DFT results

crystal, symmetry, functional, remark, enthalpy of formation [eV/atom]
OSc2Ti, #194, r²SCAN, -, -1.56
KO2Y, #194, DFT-LDA, -, -3.09
Hg3PbS4, #121, r²SCAN, -, -0.27
HgB2Si8N8, P-3m1, rVV10, -, 1.09
Pt2S2Se4Zr, #12, HSE06+D3(BJ), -, -0.86
H4Se3TeTl4, #1, N12, doubtful: it includes the strain energy of another functional's geometry, -0.03
MoRu2W, #47, PET-OMat-S (machine-learned potential), -, 0.06
AuMgNNi2, #123, r2SCAN+rVV10, -, -0.30